Task: estimate the HSE06 result for Mo2RbO4 in C2/c.
Answer: computed bandgap 0.97 eV

Q: What does HSE06 give for Zn2CdO3 in Cmc21?
A: The computed bandgap is 1.88 eV.

Q: What does r2SCAN give for Ba2EuZn2 in I4/mmm?
A: The computed bandgap is 0.00 eV.

Task: estimate the HSE06 result for monoclinic Mo2ZrO8 in C2/c.
Answer: computed bandgap 4.35 eV